Relaxed structures from a DFT study of these cases:
- W on Zn's site with added H near the interface of amorphous HfO2 on amorphous InGaZn4O7
- W on Zn's site near the interface of amorphous HfO2 on amorphous InGaZn4O7

They can include metastable forms and reference structures, such as a clean host or a free molecule. Learned potentials proposed many of the starting structures, and made any amorphous part.

A periodic cell (Ga11HHf40In11O157WZn43, charge +3), relaxed in HSE06:
264
Lattice="11 0 0 0 11 0 0 0 26.5684" pbc="T T T"
O 4.396 8.518 0.156
O 10.965 7.052 0.506
O 2.974 6.399 0.614
O 9.732 9.44 0.813
In 1.451 2.461 0.856
O 6.749 8.915 0.964
Zn 0.179 10.731 1.042
Zn 7.345 7.06 1.1
O 6.168 5.511 1.283
Zn 2.863 8.302 1.444
Zn 5.899 1.75 1.465
O 1.304 4.427 1.471
O 1.874 9.906 1.466
O 5.146 10.937 1.528
In 8.001 10.443 1.556
O 10.855 1.528 1.994
Zn 4.427 5.984 1.982
Zn 3.299 0.017 2.202
O 7.831 1.389 2.197
Zn 10.186 7.862 2.161
O 2.601 1.823 2.483
O 5.37 3.214 2.571
Zn 5.532 9.104 2.568
Ga 9.291 2.332 2.729
O 8.872 4.09 2.678
Zn 6.896 4.345 2.694
O 8.438 7.216 2.763
O 4.209 7.772 2.883
Zn 1.46 5.156 3.212
O 3.441 5.401 3.619
O 0.105 6.501 3.645
O 7.036 9.954 3.584
Zn 0.964 1.829 3.737
In 3.706 3.196 3.723
O 10.241 9.157 3.897
In 9.027 5.68 4.115
O 3.959 10.559 4.058
Zn 5.755 0.213 4.421
O 1.702 3.518 4.428
Zn 8.208 8.646 4.393
O 9.939 1.872 4.47
O 7.064 4.888 4.608
Ga 3.591 7.032 4.614
O 2.167 8.346 4.618
Zn 10.118 10.934 4.684
Ga 0.379 7.944 4.772
O 4.989 2.079 5.035
O 1.229 0.29 5.145
Ga 2.698 10.025 5.218
Zn 6.319 3.389 5.476
O 8.262 7.186 5.658
O 5.024 7.411 5.703
Zn 1.04 4.666 5.91
O 10.032 4.964 5.861
Zn 9.546 3.062 6.068
Zn 6.495 6.167 6.065
O 8.876 10.461 6.087
O 2.356 6.085 6.277
O 5.979 10.882 6.421
O 0.054 7.949 6.583
Ga 1.124 1.322 6.71
O 7.736 2.456 6.723
Zn 5.341 9.006 6.737
Zn 4.605 1.343 6.766
Ga 7.671 0.55 6.925
O 0.42 2.982 6.93
O 5.335 4.55 6.897
O 3.249 9.495 6.942
In 9.434 6.56 7.309
Zn 10.126 9.584 7.307
O 2.805 1.125 7.435
Zn 3.669 5.307 7.514
Zn 1.966 7.699 7.542
O 0.092 0.254 7.813
O 7.604 5.57 8.018
In 6.575 3.68 8.381
O 6.306 8.371 8.372
O 5.165 2.086 8.496
Ga 2.632 10.482 8.529
O 7.742 0.315 8.738
Zn 0.574 3.93 8.709
O 9.32 8.44 8.72
O 10.608 5.628 8.796
O 2.542 4.195 8.942
O 3.432 6.931 8.863
O 1.468 9.081 8.938
Zn 3.268 2.404 9.243
Zn 4.581 8.385 9.402
Zn 5.764 0.593 9.505
Ga 0.238 0.902 9.541
O 4.206 10.294 9.641
In 6.703 6.452 9.652
O 10.658 2.588 9.783
In 7.627 9.392 9.762
O 2.047 0.803 9.881
O 5.24 5.007 10.104
In 10.806 8.916 10.189
O 7.25 3.192 10.345
Zn 8.239 1.453 10.447
In 3.224 5.602 10.471
Ga 10.166 5.964 10.521
O 10.183 10.877 10.625
O 5.977 8.016 10.852
O 6.874 0.073 11.025
O 8.322 6.076 11.004
O 4.001 2.188 11.118
O 0.401 7.206 11.166
Zn 5.513 3.445 11.351
In 3.45 0.086 11.548
O 8.79 8.82 11.454
Zn 10.8 2.722 11.705
Zn 8.426 4.139 11.735
O 10.412 4.631 11.746
O 2.251 4.722 12.123
O 1.818 9.958 12.123
O 8.985 2.146 12.176
O 3.561 7.069 12.203
Zn 1.88 8.079 12.234
Zn 9.339 10.457 12.346
Zn 2.675 2.771 12.474
Ga 5.104 8.044 12.482
Zn 8.128 7.397 12.572
O 4.931 9.861 12.814
Zn 6.409 0.162 12.864
O 0.946 1.96 13.014
Zn 0.586 5.493 13.05
O 5.024 4.119 13.186
O 3.608 1.004 13.517
O 6.337 7.069 13.498
Zn 3.437 5.212 13.634
O 6.431 1.926 13.712
O 8.134 4.194 13.75
Zn 1.194 10.901 13.721
O 8.296 0.178 13.792
O 10.495 9.523 13.778
Ga 8.296 2.202 13.921
O 9.627 6.594 13.866
O 1.134 7.38 13.948
Zn 6.43 5.084 14.031
O 2.816 3.275 14.549
Hf 4.707 2.378 14.65
O 8.226 8.504 14.645
O 0.086 4.599 14.725
Zn 4.024 10.381 14.664
W 10.412 7.985 14.752
Hf 0.833 2.716 14.966
O 4.488 8.373 15.007
O 2.143 9.766 15.151
O 9.625 2.585 15.337
O 3.12 5.853 15.442
O 0.683 0.783 15.498
Hf 9.196 4.854 15.453
Hf 2.586 7.793 15.57
Hf 6.338 7.76 15.552
Hf 8.458 10.264 15.554
O 7.27 5.947 15.726
O 4.809 0.772 15.983
O 5.038 3.885 16.031
H 9.391 7.272 15.984
O 0.598 7.511 16.229
O 7.572 0.941 16.288
O 10.137 9.394 16.301
O 7.896 3.762 16.543
O 6.767 9.528 16.474
O 1.596 3.288 16.807
Hf 1.138 10.416 16.948
Hf 3.241 4.494 16.976
O 5.356 6.837 17.17
O 2.675 8.68 17.401
Hf 5.966 0.207 17.521
Hf 8.736 2.12 17.486
Hf 6.461 4.881 17.479
O 9.751 5.676 17.503
Hf 10.319 7.579 17.831
O 10.376 0.74 17.914
O 2.121 0.715 17.955
O 2.849 6.055 18.22
O 4.785 4.24 18.439
Hf 0.969 2.235 18.497
O 10.176 3.243 18.455
Hf 4.101 7.726 18.512
O 4.924 9.79 18.6
O 7.764 0.541 18.744
O 8.719 8.562 18.652
O 0.237 9.401 18.68
O 7.568 3.227 18.82
O 7.477 5.925 18.888
O 5.217 1.458 19.068
O 2.332 3.683 19.18
Hf 9.078 4.745 19.413
O 0.52 6.987 19.388
Hf 9.501 10.503 19.517
O 5.625 7.489 19.867
Hf 4.225 3.152 20.059
Hf 1.835 5.51 20.094
Hf 7.677 7.688 20.216
Hf 4.451 10.849 20.303
O 2.968 7.499 20.39
Hf 1.161 8.728 20.401
O 2.507 10.223 20.368
O 0.859 1.861 20.471
Hf 7.293 1.941 20.553
O 10.933 4.62 20.641
O 9.198 1.19 20.69
O 9.019 6.381 20.852
O 8.628 9.393 21.026
O 3.502 1.492 21.102
O 5.886 3.381 21.095
O 8.586 3.666 21.076
O 3.557 4.872 21.132
O 0.005 10.319 21.05
O 6.274 0.261 21.189
Hf 10.343 2.678 21.555
Hf 4.782 7.402 21.716
Hf 1.748 0.556 21.833
O 4.636 9.46 21.843
O 0.009 7.938 22.042
O 6.765 8.096 22.14
O 1.432 5.91 22.222
Hf 10.199 5.834 22.462
O 5.853 5.882 22.567
O 7.447 2.168 22.722
Hf 9.864 9.737 22.774
O 10.981 1.147 22.866
O 1.797 3.223 22.928
O 1.817 9.622 22.903
Hf 6.363 10.092 22.854
Hf 6.63 4.022 22.959
Hf 3.017 4.662 23.12
O 10.38 3.889 23.198
O 3.554 7.146 23.297
O 8.314 5.433 23.43
Hf 1.532 7.632 23.487
O 8.236 10.732 23.461
O 4.672 3.486 23.645
O 8.901 8.149 23.711
O 2.43 0.937 23.763
Hf 7.141 7.05 24.054
O 5.674 0.476 24.211
O 10.958 6.622 24.443
Hf 0.616 2.401 24.478
O 5.932 8.77 24.507
Hf 7.775 1.403 24.648
O 10.881 9.536 24.602
O 2.446 5.638 24.825
Hf 4.09 1.874 24.877
O 7.293 3.512 24.941
Zn 9.216 4.039 24.912
O 9.591 1.97 24.966
Hf 1.908 10.376 24.977
O 5.628 6.026 25.179
O 2.222 8.364 25.249
Hf 3.951 7.091 25.453
O 2.441 2.847 25.614
Hf 9.878 8.045 25.622
O 0.025 3.988 25.759
O 3.676 10.998 25.779
O 8.18 7.03 25.878
O 0.848 0.805 26
Hf 5.527 10.095 26.147
O 7.304 0.221 26.243
Zn 5.982 4.354 26.236
O 5.239 2.523 26.333
Hf 1.121 5.57 26.406

A periodic cell (Ga11HHf40In11O157WZn43, charge +2, net moment 1 μB), relaxed in HSE06:
264
Lattice="11 0 0 0 11 0 0 0 26.5684" pbc="T T T"
O 4.364 8.594 0.115
O 10.909 7.083 0.519
O 2.925 6.459 0.652
In 1.475 2.471 0.869
O 6.74 8.947 0.934
O 9.713 9.467 0.871
Zn 7.323 7.088 1.094
Zn 0.166 10.75 1.085
O 6.173 5.521 1.288
Zn 5.911 1.762 1.416
O 1.288 4.433 1.472
Zn 2.864 8.341 1.477
O 1.864 9.936 1.523
O 5.159 10.957 1.499
In 7.981 10.467 1.568
O 10.884 1.535 2.034
Zn 4.431 6.002 1.957
Zn 3.333 0.037 2.174
Zn 10.191 7.888 2.177
O 7.816 1.378 2.295
O 2.641 1.829 2.473
O 5.418 3.212 2.552
O 8.925 4.054 2.639
Zn 5.52 9.14 2.553
Zn 6.946 4.335 2.662
O 8.45 7.178 2.74
Ga 9.312 2.291 2.776
O 4.232 7.769 2.866
Zn 1.499 5.133 3.217
O 3.481 5.369 3.578
O 0.146 6.492 3.619
O 7.077 9.909 3.601
Zn 0.996 1.789 3.744
In 3.766 3.179 3.709
O 10.254 9.13 3.936
O 4.067 10.535 4.007
In 9.106 5.625 4.07
Zn 8.226 8.545 4.332
Zn 5.863 0.223 4.418
O 1.762 3.478 4.42
O 9.95 1.798 4.514
O 7.156 4.813 4.587
Ga 3.631 6.976 4.608
O 2.216 8.315 4.579
Ga 0.426 7.924 4.76
Zn 10.135 10.863 4.825
O 5.09 2.04 4.995
O 1.307 0.251 5.11
Ga 2.781 9.995 5.135
Zn 6.432 3.322 5.464
O 8.341 7.108 5.605
O 5.12 7.368 5.619
O 10.12 4.892 5.795
Zn 1.115 4.615 5.912
Zn 6.566 6.109 6.008
Zn 9.617 3.013 6.095
O 2.483 6.019 6.196
O 9.07 10.382 6.353
O 6.128 10.884 6.462
O 0.189 7.854 6.576
Zn 5.468 8.987 6.606
Ga 1.231 1.27 6.683
Zn 4.72 1.347 6.736
O 7.835 2.375 6.815
O 5.409 4.474 6.836
O 3.397 9.482 6.826
O 0.496 2.91 6.908
Ga 7.822 0.48 7.059
In 9.532 6.491 7.244
O 2.928 1.117 7.378
Zn 2.091 7.627 7.45
Zn 3.756 5.213 7.501
Zn 10.423 9.433 7.58
O 0.292 0.183 7.824
O 7.722 5.425 7.923
O 6.482 8.292 8.173
In 6.622 3.627 8.368
Ga 2.804 10.447 8.423
O 5.265 2.037 8.5
Zn 0.641 3.751 8.718
O 10.657 5.407 8.652
O 3.526 6.869 8.74
O 9.489 8.131 8.751
O 1.659 9.034 8.826
O 7.796 0.198 8.947
O 2.599 4.142 8.901
Zn 3.352 2.365 9.239
Zn 4.753 8.268 9.192
Zn 5.836 0.372 9.279
In 6.853 6.328 9.513
O 4.356 10.144 9.477
Ga 0.434 0.738 9.578
In 7.917 9.152 9.584
O 2.267 0.683 9.855
O 10.832 2.404 9.857
O 5.296 4.97 9.948
Ga 10.397 6.018 10.321
O 7.398 3.362 10.425
In 3.054 5.683 10.399
O 10.606 10.432 10.545
O 6.162 7.9 10.605
Zn 7.835 1.506 10.708
In 0.972 8.884 10.759
O 8.586 6.343 10.904
O 0.964 6.833 10.856
O 4.021 2.243 11.132
O 6.221 0.534 11.207
Zn 5.518 3.512 11.292
In 3.971 0.09 11.489
Zn 8.519 4.442 11.639
O 10.481 4.638 11.638
Zn 10.745 2.692 11.746
O 8.215 9.337 11.68
O 2.319 4.654 12.075
O 2.246 9.871 12.112
Zn 9.601 10.716 12.112
O 3.883 6.798 12.15
O 9.066 1.621 12.257
Zn 2.632 2.76 12.304
Ga 5.45 7.727 12.256
Zn 8.461 7.559 12.535
H 10.95 8.458 12.582
O 4.925 9.453 12.566
Zn 6.723 10.346 12.619
Zn 0.736 5.559 12.91
O 1.01 1.887 12.965
Zn 3.003 8.361 13.083
O 5.253 4.041 13.178
O 6.673 7.086 13.449
Zn 3.644 5.174 13.467
O 3.853 0.665 13.615
O 8.344 4.189 13.574
Zn 1.883 0.117 13.729
O 1.46 7.211 13.793
O 9.904 9.957 13.847
Ga 8.354 2.335 13.903
O 6.657 1.721 13.956
Zn 6.606 5.074 13.981
O 9.657 6.978 14.023
O 2.993 3.102 14.331
W 10.987 8.481 14.369
O 6.933 9.739 14.478
O 10.992 4.384 14.607
Hf 4.893 2.265 14.654
Zn 4.751 10.217 14.743
Hf 1.16 2.752 14.942
O 4.25 8.272 14.893
O 1.656 9.404 14.918
O 9.37 1.534 15.231
O 3.163 5.658 15.26
Hf 9.372 5.339 15.366
O 1.223 0.863 15.519
Hf 8.603 10.351 15.464
O 7.318 5.918 15.602
Hf 6.474 7.823 15.567
Hf 2.494 7.49 15.793
O 5.132 3.807 16.044
O 0.442 7.384 16.034
O 4.841 0.813 16.091
O 8.279 3.825 16.223
O 8.327 8.413 16.237
O 10.435 9.636 16.212
O 7.562 0.513 16.656
O 1.779 3.378 16.788
Hf 3.388 4.63 16.989
O 5.514 6.687 17.03
O 5.763 9.224 16.954
Hf 1.301 10.446 16.988
Hf 8.755 2.15 17.236
O 9.661 5.993 17.271
O 2.763 9.027 17.253
Hf 6.595 4.767 17.374
Hf 10.047 7.979 17.514
O 2.968 6.525 17.65
Hf 5.822 0.199 17.747
O 10.193 0.9 18.1
Hf 4.483 8.082 18.129
O 1.968 0.863 18.153
O 10.161 3.48 18.193
O 7.228 2.931 18.33
O 4.798 4.399 18.476
Hf 0.885 2.433 18.568
O 0.22 9.437 18.58
O 7.552 5.859 18.84
O 8.703 8.686 18.9
O 4.705 9.978 18.979
O 7.442 0.329 19.073
O 5.059 1.577 19.229
O 2.226 3.983 19.2
Hf 9.4 5.119 19.289
O 0.285 6.904 19.303
Hf 9.304 10.639 19.583
O 5.528 7.512 19.794
Hf 4.13 3.323 20.078
Hf 1.633 5.658 20.307
Hf 7.577 7.723 20.284
Hf 1.023 8.793 20.333
Hf 7.143 2.027 20.36
O 0.56 2.061 20.525
O 8.539 3.694 20.465
Hf 4.283 0.036 20.577
O 2.668 7.527 20.565
O 2.334 10.334 20.552
O 8.974 1.202 20.78
O 10.833 4.717 20.791
O 8.926 6.473 20.945
O 10.822 10.355 21.035
O 3.241 1.736 21.13
O 5.818 3.464 21.106
O 3.469 5.008 21.225
O 8.296 9.54 21.255
O 6.082 0.561 21.446
Hf 9.95 2.786 21.63
Hf 4.613 7.394 21.656
Hf 1.511 0.748 21.842
O 4.628 9.473 21.879
O 10.953 7.986 22.011
O 6.629 8.012 22.136
O 1.324 5.918 22.368
O 7.769 2.511 22.646
O 5.673 5.896 22.603
Hf 10.056 5.984 22.6
Hf 6.499 10.066 22.724
Hf 9.829 9.81 22.824
O 10.785 1.2 22.927
O 1.652 3.257 22.97
Hf 6.489 4.082 22.982
O 1.575 9.736 22.993
O 10.207 4.003 23.242
Hf 2.905 4.653 23.189
O 3.501 7.28 23.347
O 8.157 5.478 23.422
Hf 1.49 7.726 23.462
O 4.574 3.477 23.639
O 8.236 10.832 23.555
O 8.863 8.132 23.675
O 2.325 0.992 23.763
Hf 7.026 7.088 24.077
O 5.696 0.575 24.218
Hf 0.499 2.456 24.52
O 10.92 6.72 24.472
O 6.035 8.897 24.49
Hf 7.713 1.468 24.652
O 10.724 9.64 24.704
Hf 4.032 1.866 24.864
O 2.41 5.665 24.874
O 7.157 3.553 24.962
Zn 9.094 4.08 24.959
Hf 1.807 10.43 24.986
O 9.503 2.061 25.095
O 5.54 6.096 25.216
O 2.108 8.415 25.269
Hf 3.851 7.146 25.476
O 2.367 2.891 25.594
Hf 9.816 8.083 25.647
O 3.63 0.007 25.739
O 10.946 4.081 25.755
O 8.129 7.039 25.867
O 0.79 0.859 26.044
Hf 5.526 10.161 26.089
O 7.268 0.35 26.301
Zn 5.879 4.38 26.259
O 5.101 2.569 26.359
Hf 1.068 5.602 26.433

A periodic cell (Ga11HHf40In11O157WZn43, charge +2, net moment 1 μB), relaxed in HSE06:
264
Lattice="11 0 0 0 11 0 0 0 26.5684" pbc="T T T"
O 4.365 8.587 0.104
O 2.908 6.477 0.642
O 10.899 7.11 0.556
In 1.534 2.515 0.8
O 6.743 8.967 0.929
O 9.703 9.507 0.89
Zn 7.323 7.109 1.131
Zn 0.157 10.796 1.063
O 6.16 5.543 1.3
Zn 5.907 1.776 1.4
O 1.316 4.455 1.44
Zn 2.848 8.371 1.442
O 1.849 9.966 1.514
O 5.157 10.969 1.512
In 7.97 10.501 1.578
Zn 4.42 6.044 1.947
O 10.909 1.595 1.987
Zn 3.321 0.06 2.163
Zn 10.176 7.942 2.196
O 7.845 1.426 2.279
O 2.667 1.881 2.428
O 5.457 3.211 2.579
Zn 5.529 9.165 2.551
Ga 9.338 2.355 2.732
O 8.934 4.118 2.651
Zn 6.957 4.37 2.671
O 8.441 7.236 2.783
O 4.227 7.81 2.855
Zn 1.513 5.162 3.186
O 3.491 5.414 3.59
O 0.158 6.498 3.639
O 7.072 9.951 3.585
Zn 1.024 1.854 3.686
In 3.783 3.215 3.703
O 10.296 9.156 3.914
O 4.04 10.577 4.003
In 9.098 5.688 4.099
Zn 5.829 0.264 4.385
O 1.779 3.522 4.408
Zn 8.247 8.653 4.415
O 10.004 1.874 4.47
O 7.147 4.88 4.593
Ga 3.654 7.039 4.589
O 2.23 8.349 4.593
Zn 10.198 10.938 4.697
Ga 0.447 7.939 4.757
O 5.064 2.092 5.027
O 1.328 0.303 5.074
Ga 2.788 10.029 5.159
Zn 6.426 3.372 5.457
O 8.339 7.176 5.667
O 5.111 7.399 5.656
O 10.112 4.952 5.834
Zn 1.112 4.672 5.887
Zn 6.581 6.159 6.032
Zn 9.636 3.057 6.066
O 8.983 10.421 6.11
O 2.454 6.076 6.236
O 6.086 10.885 6.386
Ga 1.256 1.334 6.633
O 0.152 7.915 6.566
O 7.833 2.433 6.726
Zn 5.46 9.001 6.682
Zn 4.738 1.341 6.764
Ga 7.775 0.524 6.917
O 0.529 2.976 6.902
O 5.455 4.529 6.878
O 3.378 9.493 6.862
In 9.545 6.543 7.3
Zn 10.273 9.56 7.341
O 2.927 1.118 7.377
Zn 3.784 5.285 7.438
Zn 2.077 7.678 7.498
O 0.22 0.269 7.722
O 7.746 5.497 8.013
O 6.467 8.354 8.29
In 6.678 3.656 8.387
Ga 2.762 10.46 8.445
O 5.307 2.045 8.522
O 7.825 0.28 8.734
Zn 0.705 3.852 8.693
O 10.723 5.522 8.727
O 9.497 8.373 8.735
O 3.582 6.893 8.779
O 1.58 9.082 8.834
O 2.682 4.126 8.883
Zn 3.409 2.348 9.24
Zn 4.748 8.337 9.322
Zn 5.879 0.5 9.507
Ga 0.383 0.888 9.454
O 4.328 10.236 9.544
In 6.87 6.418 9.614
In 7.805 9.335 9.737
O 2.19 0.778 9.823
O 10.765 2.546 9.806
O 5.413 4.915 10.04
In 0.038 8.866 10.246
Zn 8.317 1.384 10.425
O 7.455 3.155 10.395
In 3.34 5.554 10.368
O 10.323 10.809 10.432
Ga 10.395 5.894 10.465
O 6.143 7.964 10.762
O 8.55 6.139 10.942
O 0.744 7.056 10.948
O 6.989 10.987 11.05
O 4.163 2.054 11.139
Zn 5.653 3.359 11.325
O 8.959 8.88 11.453
In 3.571 10.943 11.486
Zn 8.508 4.272 11.648
Zn 10.796 2.607 11.746
O 10.512 4.555 11.743
O 2.382 4.614 12.008
O 1.877 9.838 11.995
O 3.798 6.894 12.078
Zn 9.521 10.624 12.2
O 9.129 1.594 12.301
Zn 2.764 2.708 12.334
Zn 2.106 7.951 12.252
Ga 5.304 7.916 12.421
Zn 8.437 7.431 12.589
O 4.911 9.687 12.612
H 10.987 8.352 12.767
Zn 6.541 10.78 12.904
O 1.08 1.888 12.95
Zn 0.735 5.342 13.073
O 5.248 3.99 13.151
Zn 3.678 5.202 13.397
O 6.608 7.081 13.436
O 3.645 0.698 13.594
O 8.28 4.105 13.58
Zn 1.643 10.987 13.658
O 6.586 1.602 13.781
O 1.435 7.023 13.848
Ga 8.33 2.258 13.888
O 10.008 9.941 13.919
Zn 6.574 5.084 13.953
O 9.633 6.911 14.124
O 2.999 3.118 14.366
O 7.188 9.646 14.383
W 0 8.392 14.462
O 10.973 4.271 14.645
Hf 4.833 2.223 14.659
Zn 4.354 10.155 14.667
O 4.459 8.24 14.942
O 1.707 9.328 14.898
Hf 1.17 2.661 14.961
O 9.342 1.511 15.243
O 3.311 5.645 15.202
Hf 9.34 5.263 15.389
O 1.184 0.781 15.517
Hf 8.683 10.303 15.527
O 7.321 5.887 15.573
Hf 6.54 7.837 15.564
Hf 2.624 7.486 15.677
O 4.785 0.719 16.022
O 5.149 3.719 16.04
O 0.566 7.333 16.11
O 8.222 3.775 16.245
O 8.39 8.389 16.319
O 10.507 9.588 16.283
O 7.512 0.513 16.602
O 1.801 3.341 16.787
Hf 3.404 4.617 16.937
O 5.876 9.204 17.017
Hf 1.373 10.363 16.991
O 5.601 6.663 17.053
O 2.9 9.033 17.155
Hf 8.713 2.104 17.265
O 9.665 5.934 17.254
Hf 6.603 4.766 17.383
Hf 10.138 7.903 17.55
O 3.034 6.529 17.563
Hf 5.804 0.164 17.712
O 10.14 0.838 18.125
Hf 4.54 8.057 18.099
O 1.954 0.825 18.155
O 10.153 3.438 18.195
O 7.209 2.92 18.357
O 4.774 4.394 18.454
Hf 0.877 2.399 18.573
O 0.392 9.313 18.587
O 7.584 5.838 18.852
O 7.428 0.322 19.046
O 8.807 8.644 18.971
O 4.683 9.965 18.976
O 5.051 1.563 19.221
O 2.189 3.958 19.224
Hf 9.436 5.108 19.292
O 0.21 6.751 19.299
Hf 9.266 10.627 19.613
O 5.529 7.49 19.81
Hf 4.114 3.31 20.067
Hf 7.121 2.026 20.35
Hf 7.587 7.691 20.291
Hf 1.593 5.593 20.366
Hf 1.043 8.794 20.403
O 0.503 2.018 20.515
O 8.54 3.667 20.468
Hf 4.287 0.03 20.575
O 2.628 7.459 20.625
O 2.338 10.324 20.625
O 8.927 1.174 20.82
O 10.804 4.669 20.857
O 8.895 6.426 20.992
O 10.795 10.326 21.034
O 3.225 1.736 21.093
O 5.804 3.461 21.103
O 3.403 4.893 21.307
O 8.253 9.539 21.282
O 6.075 0.559 21.453
Hf 9.913 2.764 21.647
Hf 4.616 7.386 21.677
Hf 1.503 0.784 21.861
O 4.66 9.456 21.861
O 10.945 7.911 22.027
O 6.641 7.977 22.151
O 1.299 5.831 22.438
O 5.663 5.886 22.617
Hf 10.027 5.96 22.632
O 7.757 2.52 22.672
Hf 6.543 10.033 22.686
O 1.533 3.076 22.871
Hf 9.872 9.819 22.87
O 10.753 1.119 22.978
Hf 6.445 4.071 22.992
O 1.438 9.687 23.006
Hf 2.783 4.475 23.237
O 10.17 3.962 23.288
O 3.518 7.376 23.372
O 8.147 5.462 23.481
Hf 1.492 7.663 23.481
O 4.539 3.434 23.619
O 8.243 10.827 23.572
O 2.448 0.877 23.711
O 8.874 8.133 23.706
Hf 7.028 7.09 24.104
O 5.686 0.592 24.239
Hf 0.388 2.457 24.538
O 10.909 6.713 24.523
O 6.061 8.914 24.488
Hf 7.686 1.46 24.645
O 2.39 5.686 24.84
O 10.685 9.69 24.784
Hf 4.044 1.812 24.852
O 7.095 3.533 24.982
Zn 9.028 4.103 24.996
Hf 1.794 10.415 24.974
O 9.454 2.072 25.168
O 5.536 6.095 25.229
O 2.075 8.409 25.286
O 2.325 2.948 25.432
Hf 3.851 7.143 25.462
Hf 9.803 8.102 25.681
O 10.909 4.104 25.776
O 3.613 10.998 25.785
O 8.121 7.046 25.9
O 0.816 0.9 26.02
Hf 5.524 10.157 26.093
O 7.234 0.382 26.321
Zn 5.838 4.381 26.283
O 5.001 2.598 26.396
Hf 1.041 5.643 26.414
